Within r2SCAN, tetragonal YHfPt (No. 129) is found to have a resistivity times mean free path along worst axis of 16.1 ×10⁻¹⁶ Ω m².
Within r2SCAN, tetragonal La2ScPd4Si3 (No. 115) is found to have a colour CIELAB (L*) of 73, a colour CIELAB (a*) of -1, a colour CIELAB (b*) of 4 and a colour CIELAB (C*) of 4.